Crystal; Symmetry; Case; Functional; Isotropic ¹³C hyperfine coupling a [MHz]; Axial ¹³C hyperfine coupling b (A∥ = a + 2b) [MHz]; Net spin on the atom (in its Voronoi cell) [electrons]
carbon (C); Fd-3m; defect pair of interstitial carbon and substitutional aluminum (Cᵢ–Al_C), charge -2, spin 1/2, about Cs symmetry, nucleus: C with 4 C at 1.39 to 1.55 Å, 1.39 Å from the atom with the most spin; PBEsol on HSE06 geometries; -16.9; -1.79; 0.012
4H-SiC; P63mc; Al on Si's site next to Cl on C's site, 4H polytype, charge +1, spin 1/2, on the hexagonal site of C and the hexagonal site of Si, about Cs symmetry, nucleus: C with 4 Si at 1.86 to 1.90 Å, 4.37 Å from the atom with the most spin, mean of 2 alike; PBEsol on HSE06 geometries; 23.8; 0.92; 0.012